| Crystal | Case | Functional | Remark | ¹⁷⁷Hf Fermi contact hyperfine interaction [MHz] | Dipolar ¹⁷⁷Hf hyperfine coupling constant T (A∥ = a_iso + 2T) [MHz] |
|---|---|---|---|---|---|
| baddeleyite-type HfO₂ | interstitial Co atom, charge +2, spin 1/2, about Ci symmetry, nucleus: Hf with 7 O at 2.02 to 2.27 Å, 3.29 Å from the atom with the most spin, mean of 2 alike | r2SCAN on HSE06 geometries | hardly checked against measurements for such a metal; the isotropic part lacks core polarization | 3.44 | 0.25 |